DFT results

Task: estimate the PBEsol result for MgCd3Zn2Se6 in Cm.
Answer: hole effective mass (harmonic mean over directions) 0.253 m_0

Task: estimate the rVV10 result for HfZr3Se12 in Cm (-1.5% axial strain in the [010] direction).
Answer: volume per atom 24.5 A^3/atom

Q: What does r2SCAN give for CoNi2Ga in P4/mmm (-2% biaxial strain in the (001) plane)?
A: The lattice parameter along the a axis is 3.537 Å, the c is 3.564 Å, the ρ is 9.163 g/cm^3, the average distance from each atom to its closest neighbor is 2.501 Å, the shortest Co–neighbor distance in the first coordination shell is 2.501 Å and the longest Co bond length in the first coordination shell is 2.511 Å.

Q: What does PBEsol+D3 give for AuSO4 in I-4 (remark: doubtful: it includes the strain energy of another functional's geometry)?
A: The E_form is -0.80 eV per atom.